[DD-PBE0 on HSE06 geometries] 4H-carborundum, carbon–magnesium defect pair (C_Si–Mg_Si), 4H polytype, charge +1, spin 3/2, on the hexagonal site of Si and the quasi-cubic site of Si, about Cs symmetry, nucleus: Si with 4 C at 1.85 to 1.89 Å, 4.48 Å from the atom with the most spin, mean of 2 alike (remark: the isotropic part lacks core polarization): isotropic hyperfine interaction with the ²⁹Si nucleus = 8.86 MHz, A_dip(²⁹Si) (A∥ = A_iso + 2A_dip) = -0.67 MHz
[DD-PBE0 on HSE06 geometries] c-elemental silicon, zinc–lithium defect pair (Zn_Si–Li_i), charge 0, spin 1/2, about C1 symmetry, nucleus: Si with 3 Si at 2.33 to 2.37 Å, 1 Zn at 2.45 Å and 1 Li at 2.65 Å, 3.85 Å from the atom with the most spin (remark: probably depends on the cell's size; the isotropic part lacks core polarization): isotropic hyperfine interaction with the ²⁹Si nucleus = -29.1 MHz, A_dip(²⁹Si) (A∥ = A_iso + 2A_dip) = -11.4 MHz